Computed values

Formula, Space group, System, Theory, Result
Mo5Pt, Cmmm, -, DFT-HSE06, frequency of the lowest Γ-point optical mode (negative values denote imaginary frequencies) -36.07 cm^-1
Ba2La4SO7, R3m, -, DFT-r2SCAN, low-frequency dielectric constant 21.8
tetragonal Ba₂ZnTe₂F₂, "P4̄m2, no. 115", -, LDA (VWN), electron effective mass 0.24 m_e
monoclinic SrPb₅Te₆, "C2/m, no. 12", +3% (010) biaxial strain, DD-RSH-CAM, theoretical E_g^dir 1.403 eV